Computed values

ordered InSe<sub>0.5</sub>S<sub>0.5</sub> (#156), P3m1 order with 17% unlike pairs | PBE+D3(BJ) | energy relative to the P-6m2 ordering with 33% unlike pairs -0.401 meV per atom
ordered GaSe<sub>0.5</sub>S<sub>0.5</sub> (#156), P3m1 order with 0% unlike pairs | MACE-MPA-0+D3(BJ) (machine-learned potential) | energy relative to the P-6m2 ordering with 33% unlike pairs -2.265 meV per atom